compound & space group & theory & lowest zone-center optical phonon frequency (negative if imaginary) [cm⁻¹] \\
\hline
SbSe3 & P4/mmm & PET-OMAD-S (machine-learned potential) & 42.36 \\